We ran r2SCAN on a neutral Ti vacancy (site 3 of 4) in Ti4Cu3Al [P4mm] (32-atom cell) and found that its electronic density of states near the Fermi level (within about 0.4 eV) is 0.613 states/eV per atom.